Simulation summary

- Ti₂MoFe₆ (P3̄m1): r2SCAN ρ_calc 7.55 g/cm^3, E_hull (compound itself excluded from the hull) 109 meV per atom, cohesion energy 4.81 eV/atom, N(E_F) 0.54 per eV per atom